r2SCAN+rVV10 predicts that the bilayer of one GaSe-type AlS layer on one polar α-In₂Se₃-type Ga₂S₃ layer (1×1 on 1×1 cells, the polar layer strained to fit) (remark: not checked against measurements) has a biaxial strain of the α-In2Se3-type Ga2S3 layer of -0.99 %, a magnitude of the electrostatic potential drop across a lone α-In₂Se₃-type Ga₂S₃ layer on this lattice of 1.626 V and a biaxial strain of the GaSe-type AlS layer of 0.00 %.